{"compound": "HfTaMn2Co4Sb4", "space_group": "I-4", "system": "face: (1 1 0)", "method": "the study of a magnetic slab (r2SCAN)", "calculated surface band gap in one spin channel of a magnetic metal [eV]": 0.50}